Simulation summary

Mg2HgZnTe4 (P3m1), (11-20) surface, 9.0 Å film by HSE06 => E_vac − E_CBM 3.5 eV
Ca2RhNi3Sb4 (P-4m2), neutral vacant antimony site (site 3 of 3), 30-site supercell by r2SCAN => mean outward NN displacement Δr around the defect -0.345 Å, maximum atomic displacement in the host lattice 0.929 Å
Zr3RuLi2 (P4/mmm) by PBEsol+DMFT => largest long-lived d-shell local moment in the paramagnetic state 0.113 μ_B, maximum short-time (τ = 0) d-shell moment 1.483 μ_B, mass enhancement factor 1.040
Au2Ag2SnBi (I4mm), (100) surface, 4.1 Å film by SG4 (remark: doubtful: it includes the strain energy of another functional's geometry) => surface formation energy 0.8 J/m^2
Rb2MgCl2I2(100) surface (I4/mmm), 12.7-Å-thick slab by PBEsol => surface formation energy 0.2 J/m^2
ordered In0.25Ga0.75Se (Cm), atomically thin sheet, 1-layer-thick film by LDA => average electron effective mass 0.15 mₑ
KInSbH (R3m), (11-20) surface, 9.1 Å film by HISS => calculated electronic band gap 1.9 eV
Hf2ZrV2Se10 (C2/m), atomically thin sheet, 1-layer-thick film by rVV10 => density of states within about 0.2 eV of the Fermi energy 0.476 states/eV per atom, spin polarization near the Fermi level 79.03 %, highest spin magnetic moment among all atomic sites 1.255 μ_B
Y5RuAg4(101) surface (P4/mmm), 10.3-Å-thick slab by BEEF-vdW (remark: doubtful: it includes the strain energy of another functional's geometry) => surface formation energy 1.2 J/m^2
Ba2Sc2O5 (P4/mmm) by DD-r2SCANH => calculated largest E_g near the Fermi energy 3.621 eV, calculated energy separation between the highest filled and lowest empty states 3.621 eV
FrPbSb (C2/m) by HISS => calculated electronic band gap 0.0 eV
Ba5Sb3 (P63/mcm), neutral Sb interstitial, 32-atom cell, Sb-rich by MACE-MPA-0 (machine-learned potential) => formation energy -1.2 eV
Cs2TeI4 (I4/mmm), neutral vacant cesium site, 28-site supercell by PBEsol+D3(BJ) => total spin moment m_s of the cell 1 μ_B, highest spin magnetic moment among all atomic sites 0.069 μ_B
Ga2AlN3 (C222_1), neutral gallium on the aluminum site, 48-atom supercell, referenced to the pure elements by r2SCAN => formation energy 1.9 eV
O1-NiO2 (P-3m1), Bi substituting for Ni, 1 in 9 by HSE06+D3(BJ) => calculated largest E_g near the Fermi energy 1.792 eV, calculated energy separation between the highest filled and lowest empty states 0.000 eV
Mn2Rh3Sb (P-3m1), (10-10) surface, 11.3 Å film by PBEsol => calculated electronic band gap 0.0 eV